Within r2SCAN meta-GGA, La2Pt15Au2 in R-3m is found to have a reflectance (λ = 450 nm) of 58 %, a reflectance (λ = 550 nm) of 59 %, a reflectance (λ = 633 nm) of 62 % and a reflectance (λ = 650 nm) of 63 %. aluminum (Al) in P-62m was studied in r2SCAN meta-GGA, where its reflectance (λ = 450 nm) equals 93 %, its reflectance (λ = 550 nm) equals 93 %, its reflectance (λ = 633 nm) equals 93 % and its reflectance (λ = 650 nm) equals 93 %.